{"formula": "amorphous Ga-Zn oxide (Ga:Zn = 5:1)", "case": "Ga atom (bonded to 5 O; 3.23 Å from the defect) at an O vacancy with one H 2.2 Å away (charge -1; as H on metal; the missing O was bonded to 2 Ga and 1 Zn; the metals nearest to the vacant site are Ga at 1.4 Å, Ga at 1.6 Å, Zn at 2.4 Å, Ga at 2.7 Å and Zn at 3.1 Å)", "xc": "HSE06 on r2SCAN geometries", "remark": "such values missed their lab check; a learned potential made the glass; metals trap two of the electrons", "⁷¹Ga quadrupolar coupling constant C_Q [MHz]": 14.4}
{"formula": "amorphous Ga-Zn oxide (Ga:Zn = 1:2)", "case": "Ga atom (bonded to 4 O; 3.05 Å from the defect) at interstitial H (charge -1; as H on metal; nearest metals Zn at 1.6 Å, Zn at 1.6 Å, Ga at 3.0 Å, Zn at 3.5 Å and Zn at 3.6 Å)", "xc": "DFT (r2SCAN)", "remark": "such values missed their lab check; a learned potential made the glass; usually not the lowest form at this charge; includes a lasting rearrangement of the glass", "⁷¹Ga quadrupolar coupling constant C_Q [MHz]": -11.7, "electric field gradient asymmetry parameter": 0.30}
{"formula": "amorphous In-Ga oxide (In:Ga = 1:2)", "case": "Ga atom (bonded to 4 O at 1.79 to 1.91 Å), defect-free, quenched sample 8", "xc": "HSE06 on r2SCAN geometries", "remark": "such values missed their lab check; a learned potential made the glass; the sign means little, as η is near 1", "⁷¹Ga quadrupolar coupling constant C_Q [MHz]": 12.1}
{"formula": "amorphous In-Ga-Zn oxide (In:Ga:Zn = 1:1:4)", "case": "Ga atom (bonded to 4 O at 1.84 to 1.92 Å), defect-free, quenched sample 5", "xc": "DFT (r2SCAN)", "remark": "such values missed their lab check; a learned potential made the glass", "⁷¹Ga quadrupolar coupling constant C_Q [MHz]": -14.4, "electric field gradient asymmetry parameter": 0.78}
{"formula": "a-In-Ga-O (cation ratio In:Ga = 3:1)", "case": "Ga atom (bonded to 6 O at 1.92 to 2.05 Å), pristine structure from quench run 6", "xc": "DFT (r2SCAN)", "remark": "such values missed their lab check; a learned potential made the glass", "⁷¹Ga quadrupolar coupling constant C_Q [MHz]": 12.3, "electric field gradient asymmetry parameter": 0.45}
{"formula": "a-Ga-Zn-O (cation ratio Ga:Zn = 2:1)", "case": "Ga atom (with a share of the trapped electrons; neighbours O at 1.88, 1.90 and 1.93 Å; nearest metal Ga at 2.59 Å; 1.49 Å from the defect) at an O vacancy with one H 2.8 Å away (charge -1; as H on metal; the missing O was bonded to 2 Ga and 1 Zn; the metals nearest to the vacant site are Ga at 1.5 Å, Ga at 1.5 Å, Zn at 2.6 Å, Ga at 3.5 Å and Zn at 3.5 Å)", "xc": "LAK on r2SCAN geometries", "remark": "such values missed their lab check; a learned potential made the glass; metals trap two of the electrons", "⁷¹Ga quadrupolar coupling constant C_Q [MHz]": -20.0, "electric field gradient asymmetry parameter": 0.51}
{"formula": "amorphous In-Ga-Zn oxide (In:Ga:Zn = 3:1:2)", "case": "Ga atom (bonded to 4 O; 2.79 Å from the defect) at interstitial H (charge +1; as a hydroxyl; nearest metals Zn at 2.4 Å, In at 2.5 Å, Zn at 2.7 Å, In at 2.8 Å and Ga at 2.8 Å)", "xc": "LAK on r2SCAN geometries", "remark": "such values missed their lab check; a learned potential made the glass", "⁷¹Ga quadrupolar coupling constant C_Q [MHz]": 12.5}
{"formula": "a-In-Ga-O (cation ratio In:Ga = 1:5)", "case": "Ga atom (bonded to 4 O; 2.39 Å from the defect) at interstitial H (charge +1; as a hydroxyl; nearest metals Ga at 2.4 Å, Ga at 2.5 Å, Ga at 2.6 Å, Ga at 2.8 Å and Ga at 3.1 Å)", "xc": "LAK on r2SCAN geometries", "remark": "such values missed their lab check; a learned potential made the glass; includes a lasting rearrangement of the glass", "⁷¹Ga quadrupolar coupling constant C_Q [MHz]": -17.4}
{"formula": "amorphous In-Ga-Zn oxide (In:Ga:Zn = 1:4:1)", "case": "Ga atom (bonded to 5 O; to 6 O without the defect; 2.46 Å from the defect) at an O vacancy holding one H (charge +1; as H on metal; the missing O was bonded to 1 In, 1 Ga and 2 Zn; nearest metals Zn at 1.9 Å, Zn at 1.9 Å, In at 2.2 Å, Ga at 2.5 Å and Ga at 3.6 Å)", "xc": "DFT (r2SCAN)", "remark": "such values missed their lab check; a learned potential made the glass; the sign means little, as η is near 1", "⁷¹Ga quadrupolar coupling constant C_Q [MHz]": -17.8, "electric field gradient asymmetry parameter": 1}
{"formula": "amorphous In-Ga-Zn oxide (In:Ga:Zn = 2:3:1)", "case": "Ga atom (bonded to 4 O; 3.66 Å from the defect) at an O vacancy with one H 2.1 Å away (charge -1; as H on metal; the missing O was bonded to 1 In and 2 Ga; the metals nearest to the vacant site are Ga at 1.6 Å, Ga at 1.6 Å, In at 2.3 Å, Ga at 3.5 Å and Ga at 3.8 Å)", "xc": "LAK on r2SCAN geometries", "remark": "such values missed their lab check; a learned potential made the glass; metals trap two of the electrons, and in HSE06 such forms are almost never as stable as charge +1", "⁷¹Ga quadrupolar coupling constant C_Q [MHz]": 16.2}
{"formula": "Ga2O3 in the amorphous phase", "case": "Ga atom (bonded to 5 O; 2.91 Å from the defect) at an O vacancy with one H 2.9 Å away (charge -1; as H on metal; the missing O was bonded to 3 Ga; the metals nearest to the vacant site are Ga at 1.3 Å, Ga at 1.6 Å, Ga at 2.6 Å, Ga at 3.5 Å and Ga at 3.5 Å)", "xc": "DFT (r2SCAN)", "remark": "such values missed their lab check; a learned potential made the glass; metals trap two of the electrons", "⁷¹Ga quadrupolar coupling constant C_Q [MHz]": 19.8, "electric field gradient asymmetry parameter": 0.41}
{"formula": "amorphous In-Ga oxide (In:Ga = 2:1)", "case": "Ga atom (neighbours O at 1.84, 1.88 and 1.92 Å; H at 1.53 Å; nearest metal In at 3.15 Å; 1.53 Å from the defect) at an O vacancy holding two H (charge 0; as two H on metals; the missing O was bonded to 1 In and 2 Ga; nearest metals Ga at 2.0 Å, Ga at 2.1 Å, In at 2.4 Å, In at 2.9 Å and Ga at 3.6 Å)", "xc": "LAK on r2SCAN geometries", "remark": "such values missed their lab check; a learned potential made the glass", "⁷¹Ga quadrupolar coupling constant C_Q [MHz]": -28.0, "electric field gradient asymmetry parameter": 0.58}
{"formula": "amorphous In-Ga-Zn oxide (In:Ga:Zn = 2:1:2)", "case": "Ga atom (bonded to 5 O; 3.03 Å from the defect) at interstitial H (charge -1; as a hydroxyl; nearest metals Zn at 2.6 Å, Zn at 2.7 Å, In at 2.7 Å, Ga at 3.0 Å and Zn at 3.2 Å)", "xc": "LAK on r2SCAN geometries", "remark": "such values missed their lab check; a learned potential made the glass; it may ionize in a larger cell; metals trap two of the electrons, and in HSE06 such forms are almost never as stable as charge +1; includes a lasting rearrangement of the glass", "⁷¹Ga quadrupolar coupling constant C_Q [MHz]": -12.3}
{"formula": "amorphous 3:2:1 indium-gallium-zinc oxide", "case": "Ga atom (bonded to 4 O; 2.95 Å from the defect) (the lower in coupling of 2 such) at an O vacancy (charge +2; the missing O was bonded to 1 In and 2 Ga; nearest metals Ga at 1.7 Å, In at 2.3 Å, Ga at 2.9 Å, Ga at 3.0 Å and In at 3.5 Å)", "xc": "HSE06 on r2SCAN geometries", "remark": "such values missed their lab check; a learned potential made the glass; the sign means little, as η is near 1", "⁷¹Ga quadrupolar coupling constant C_Q [MHz]": -13.5}
{"formula": "amorphous 1:3:2 indium-gallium-zinc oxide", "case": "Ga atom (bonded to 4 O; 3.61 Å from the defect) at an O vacancy holding one H (charge -1; as H on metal; the missing O was bonded to 2 Ga and 2 Zn; nearest metals Ga at 1.8 Å, Zn at 2.2 Å, Ga at 2.4 Å, Zn at 3.3 Å and Ga at 3.6 Å)", "xc": "HSE06 on r2SCAN geometries", "remark": "such values missed their lab check; a learned potential made the glass; metals trap two of the electrons, and in HSE06 such forms are almost never as stable as charge +1", "⁷¹Ga quadrupolar coupling constant C_Q [MHz]": -20.3}
{"formula": "amorphous 1:1:2 indium-gallium-zinc oxide", "case": "Ga atom (bonded to 4 O; to 5 O without the defect; 2.48 Å from the defect) at an O vacancy (charge 0; the missing O was bonded to 1 In, 1 Ga and 2 Zn; nearest metals Zn at 1.8 Å, In at 1.9 Å, Zn at 1.9 Å, Ga at 2.5 Å and Zn at 3.4 Å)", "xc": "HSE06 on r2SCAN geometries", "remark": "such values missed their lab check; a learned potential made the glass", "⁷¹Ga quadrupolar coupling constant C_Q [MHz]": -19.3}
{"formula": "a-Ga-Zn-O (cation ratio Ga:Zn = 1:1)", "case": "Ga atom (bonded to 4 O; 3.44 Å from the defect) at interstitial H (charge -1; as a hydroxyl; nearest metals Ga at 2.5 Å, Ga at 2.6 Å, Zn at 2.6 Å, Zn at 2.9 Å and Zn at 3.4 Å)", "xc": "DFT (r2SCAN)", "remark": "such values missed their lab check; a learned potential made the glass; metals trap two of the electrons; includes a lasting rearrangement of the glass", "⁷¹Ga quadrupolar coupling constant C_Q [MHz]": 20.2, "electric field gradient asymmetry parameter": 0.54}
{"formula": "amorphous InGaZnO4 (cooled at 3 K/ps)", "case": "Ga atom (bonded to 4 O; to 5 O without the defect; 2.09 Å from the defect) at an O vacancy (charge +2; the missing O was bonded to 2 Ga and 2 Zn; nearest metals Ga at 2.1 Å, Zn at 2.2 Å, Zn at 2.3 Å, Ga at 2.4 Å and In at 3.4 Å)", "xc": "DFT (r2SCAN)", "remark": "such values missed their lab check; a learned potential made the glass", "⁷¹Ga quadrupolar coupling constant C_Q [MHz]": 23.5, "electric field gradient asymmetry parameter": 0.39}
{"formula": "a-In-Ga-O (cation ratio In:Ga = 1:1)", "case": "Ga atom (bonded to 4 O; 2.28 Å from the defect) at interstitial H (charge -1; as a hydroxyl; nearest metals Ga at 2.3 Å, Ga at 2.5 Å, In at 2.5 Å, In at 3.2 Å and In at 3.2 Å)", "xc": "LAK on r2SCAN geometries", "remark": "such values missed their lab check; a learned potential made the glass; metals trap two of the electrons, and in HSE06 such forms are almost never as stable as charge +1; includes a lasting rearrangement of the glass", "⁷¹Ga quadrupolar coupling constant C_Q [MHz]": 14.6}
{"formula": "amorphous 1:2:1 indium-gallium-zinc oxide", "case": "Ga atom (bonded to 4 O; to 5 O without the defect; 3.48 Å from the defect) at interstitial H (charge -1; as H on metal; nearest metals Ga at 1.5 Å, Zn at 2.3 Å, Ga at 3.1 Å, Ga at 3.2 Å and Ga at 3.2 Å)", "xc": "DFT (r2SCAN)", "remark": "such values missed their lab check; a learned potential made the glass; usually not the lowest form at this charge", "⁷¹Ga quadrupolar coupling constant C_Q [MHz]": 24.7, "electric field gradient asymmetry parameter": 0.76}
{"formula": "amorphous In-Ga-Zn oxide (In:Ga:Zn = 10:1:1)", "case": "Ga atom (bonded to 5 O; 2.84 Å from the defect) at an O vacancy holding one H (charge +1; as H on metal; the missing O was bonded to 2 Ga and 1 Zn; nearest metals Ga at 1.8 Å, Zn at 1.9 Å, Ga at 2.8 Å, Ga at 3.2 Å and In at 3.5 Å)", "xc": "HSE06 on r2SCAN geometries", "remark": "such values missed their lab check; a learned potential made the glass", "⁷¹Ga quadrupolar coupling constant C_Q [MHz]": 24.2}
{"formula": "amorphous Ga-Zn oxide (Ga:Zn = 1:5)", "case": "Ga atom (bonded to 4 O; 2.37 Å from the defect) at interstitial H (charge -1; as a hydroxyl; nearest metals Ga at 2.4 Å, Zn at 2.4 Å, Zn at 2.8 Å, Zn at 3.0 Å and Zn at 3.1 Å)", "xc": "DFT (r2SCAN)", "remark": "such values missed their lab check; a learned potential made the glass; metals trap two of the electrons, and in HSE06 such forms are almost never as stable as charge +1; includes a lasting rearrangement of the glass", "⁷¹Ga quadrupolar coupling constant C_Q [MHz]": -5.6, "electric field gradient asymmetry parameter": 0.83}
{"formula": "amorphous 5:1:6 indium-gallium-zinc oxide", "case": "Ga atom (neighbours O at 1.85, 1.86 and 1.93 Å; H at 1.58 Å; nearest metal In at 3.05 Å; 1.58 Å from the defect) at an O vacancy holding one H (charge +1; as H on metal; the missing O was bonded to 2 In and 1 Ga; nearest metals Ga at 1.8 Å, In at 2.5 Å, In at 2.5 Å, Zn at 3.2 Å and In at 3.6 Å)", "xc": "LAK on r2SCAN geometries", "remark": "such values missed their lab check; a learned potential made the glass", "⁷¹Ga quadrupolar coupling constant C_Q [MHz]": -20.2, "electric field gradient asymmetry parameter": 0.79}